With ωB97M-V//ωB97X-D3(BJ), we obtain for dissociative ionization of gas-phase IrFCl3 by electron impact to give IrCl3⁺ + F + 2e⁻ (remark: not checked against measurements; a ground state's spin is unsure) a thermodynamic energy threshold E_thr at 0 K of 12.63 eV.